DFT results

Compound; Case; Method; net Bader charge of Cs [e]; m_Hirshfeld(Cs) [μB]; net spin moment [μB]; Minimum Cs–S separation [Å]; Minimum Cs–Ti separation [Å]
one Cs atom on free-standing monolayer 1T-TiS2 with one S vacancy in the upper face; where it lands from above; r2SCAN+rVV10; 0.89; 0.01; 3; 3.74; 4.11